YInSeS2 [Cm]
functional: B1WC
remark: doubtful: it includes the strain energy of another functional's geometry
ΔE_mix vs. P3m1 YInSe3 and P3m1 YInS3: 30.73 meV/atom